Simulation summary

Compound	Space group	Case	Theory	Result
Cd3Au4Nb2	#164	at the lattice parameters of Zr2Au4Cd3	SOGGA	density of states within about 0.2 eV of the Fermi level 0.617 states/eV per atom
YAsTe	Pnma	-	DFT (PBEsol)	refractive index at 589 nm 2.777; refractive index at 193 nm 1.295; extinction coefficient at 193 nm 2.279